formula & space group & system & functional & remark & result \\
\hline
monoclinic Sn$_{5}$S$_{9}$Se & #8 & - & DFT-LDA & - & electron band mass 0.36 m_e \\
(110)-oriented chalcopyrite BeSiAs$_{2}$ surface & #122 & 7.5 Å thick layer & r2SCAN meta-GGA & - & surface energy γ 0.99 J m-2 \\
rhombohedral bismuth telluride (Bi$_{2}$Te$_{3}$) & #166 & 2D slab, 1 monolayer & DFT-LDA & - & cleavage energy E$_{cl}$ 0.30 J m-2 \\
monoclinic InGaSTe & #5 & - & DFT (PBE) & - & volume 29.8 Å^3/atom \\
SrAu2O4 & I41/a & neutral Au vacancy, 28-atom cell & PBE+D3(BJ) & - & total magnetization of the cell 3 μ_B; maximum local spin moment 0.522 μ_B \\
rhombohedral GeSb$_{2}$Se$_{2}$Te$_{2}$ & #166 & Bi-on-Se substitution, 1 of 8 replaced & LAK & doubtful: it includes the strain energy of another functional's geometry & substitutional energy 0.74 eV \\
trigonal Ti$_{2}$NbCN$_{2}$ & #156 & neutral Ti-site vacancy (next to 6 N), 24-atom supercell, referenced to the pure elements & MACE-MPA-0 (machine-learned potential) & - & E$_{f}$ 3.58 eV \\
orthorhombic zirconia (ZrO$_{2}$) & #29 & (100) surface plane, 13.3 Å thick layer & DFT (PBE) & - & valence band maximum below the vacuum level 7.19 eV \\
Ga$_{5}$As$_{2}$Sb$_{3}$ & - & (100) slab, approximately 8 Å thick, {110} in cubic notation, with phosphorus replacing the outermost arsenic & DFT (PBEsol) & - & average nearest-neighbor distance 2.483 Å; vertical distance between the top and bottom atoms 7.110 Å; separation between a replacement atom and the closest atom in the rest of the thin film 2.339 Å \\
orthorhombic zirconium titanate (ZrTiO$_{4}$) & #30 & neutral antisite Ti on the Zr sublattice, 24-atom supercell, referenced to the pure elements & optB88-vdW & doubtful: it includes the strain energy of another functional's geometry & E$_{f}$ 1.24 eV \\
(11-20)-oriented trigonal InGa$_{3}$As$_{2}$Sb$_{2}$ surface & #156 & 8.6 Å thick layer & r2SCAN meta-GGA & - & E$_{vac}$ − E$_{CBM}$ 3.81 eV \\
monoclinic Na$_{2}$LiRh$_{3}$O$_{6}$ & #12 & neutral Na-site vacancy, 36 atoms per supercell & DFT (PBE) & - & total magnetization of the cell 1 μ_B; maximum local spin moment 0.090 μ_B \\
(11-20)-oriented rhombohedral TiTaC surface & #160 & 4.6 Å thick layer & DFT (PBE) & doubtful: it includes the strain energy of another functional's geometry & surface energy γ 3.28 J m-2 \\
triclinic InGa$_{2}$Al$_{3}$As$_{6}$ & #1 & Si-on-As substitution (site 4 of 6), 1 of 12 replaced & revPBE+D3(BJ) & doubtful: it includes the strain energy of another functional's geometry & substitutional energy 1.58 eV \\
trigonal Si$_{4}$C$_{3}$Sn & #156 & - & GFN1-xTB (tight binding) & - & volume 13.9 Å^3/atom \\
(11-20)-oriented rhombohedral HfNbCN surface & #160 & 8.0 Å thick layer & DFT (PBE) & doubtful & mean density of states in a window of roughly ±0.2 eV centred on E$_{F}$ 0.436 states/eV per atom \\
hexagonal WMoTe$_{4}$ & #187 & Fe-on-Mo substitution, 1 of 4 replaced & mBJ & - & total magnetization of the cell 2 μ_B; maximum local spin moment 2.600 μ_B \\
trigonal InGaAlP$_{3}$ & #156 & Cd-on-Ga substitution (site 1 of 2), 1 of 6 replaced & DFT (PBEsol) & - & substitutional energy 1.27 eV \\
Ti$_{2}$InN MAX phase & - & - & r2SCAN meta-GGA & - & mean density of states in a window of roughly ±0.4 eV centred on E$_{F}$ 0.501 states/eV per atom \\
Bi2TeSSe & - & sheet & PBEsol+D3(BJ) & doubtful & E$_{vac}$ − E$_{CBM}$ 4.79 eV \\
ScAlO3 & C2/m & (100) surface, 12.3 Å film & DFT (PBEsol) & - & average nearest-neighbor distance 1.829 Å; slab thickness between the outermost nuclei 10.20 Å; minimum interatomic distance 1.755 Å \\
orthorhombic Fe$_{2}$SeTe & #59 & - & MACE-MPA-0 (machine-learned potential) & without LO-TO splitting & maximum zone-center phonon frequency (no LO-TO splitting) 184 cm-1 \\
(001)-oriented orthorhombic Ta$_{2}$TiC$_{3}$ surface & #71 & 18.7 Å thick layer & r2SCAN meta-GGA & - & work function φ 4.00 eV \\
PbSe & - & (110) film, about 15 Å thick, with Sn for the outermost Pb & LAK & - & E$_{vac}$ − E$_{CBM}$ 4.35 eV \\